revTPSS run on CdIn2Se4 (I-42m), (101) surface, 10.6 Å film finished: E_vac − E_CBM = 4.67 eV
HSE06@PBE run on low cristobalite (SiO₂), (001)-oriented surface, 7.0 Å film finished: E_vac − E_CBM = 3.97 eV [experiment: SiO2 (amorphous): electron affinity = 0.9 eV (300 K, approximate)]
DFT (PBE) run on SrCd2P2 (P-3m1), (0001) surface, 22.0 Å film finished: E_vac − E_CBM = 3.49 eV
rev-vdW-DF2 run on SiP2 (Pbam), sheet, 1 layer finished: E_vac − E_CBM = 4.26 eV